First-principles data

crystal & symmetry & case & theory & remark & result \\
\hline
ordered GaAs₀.₇₅P₀.₂₅ & P4̄3m, #215 & phosphorus interstitial (Pᵢ), Δμ at the growth limit of lowest defect ΔHf & r2SCAN with HSE06 band edges & - & energy of defect formation with the Fermi level at the gap centre 3.44 eV \\
SnBeAg₂Se₄ & I4̄2m, #121 & fluorine-for-selenium substitution (F_{Se}), Δμ at the growth limit of lowest defect ΔHf & r2SCAN+rVV10 with HSE06 band edges & - & energy of formation for net charge -1 with the electron chemical potential at the VBM 1.68 eV \\
IrZrSr₂O₆ & I4/m, #87 & paired Ir-on-Zr and Zr-on-Ir antisites, charge: 0 & r2SCAN & - & ΔE for site exchange of a nearby atom pair 0.73 eV \\
Cd3(AsO4)2 & P21/c & interstitial O & HSE06 & - & (2+/+) thermodynamic transition level above the valence band edge 0.52 eV; (2+/+) thermodynamic transition level below the conduction band edge 2.99 eV; (+/0) thermodynamic transition level above the valence band edge 1.06 eV; (+/0) thermodynamic transition level below the conduction band edge 2.44 eV; (0/2-) thermodynamic transition level above the valence band edge 2.44 eV; (0/2-) thermodynamic transition level below the conduction band edge 1.07 eV \\
Pt3Si & Pnma & dilute Ga solute & r2SCAN & it replaces Si; with a chemical potential of -2.41 eV for the replaced atom & heat of solution with respect to the pure elemental solute -2.05 eV \\
ZnTe & - & interstitial argon diffusion, net charge 0 & HSE06 & this method missed its lab check & 3D migration barrier 0.91 eV \\
Al₄Ga₃AgBa₂ & P4̄m2, #115 & neutral missing silver atom (V_{Ag}), Ag-rich conditions & r2SCAN & - & formation energy E_f 0.96 eV \\
clinopyroxene ZnSiO3 & C2/c & (110) surface, ending in O (out of SiO2) over SiO (out of SiO2) and O & r2SCAN & - & outward relaxation of surface O atoms relative to the slab center -0.71 Å \\